Pnma YScO3(110) on P4/mmm TiAl(101); r²SCAN+rVV10 (remark: this method missed its lab check); electronic permittivity of the film along the normal 4.36
trigonal Mg(OH)2(0001) on top of face-centered cubic Pd(111); r²SCAN+rVV10 (remark: this method missed its lab check); electronic permittivity of the film along the normal 2.56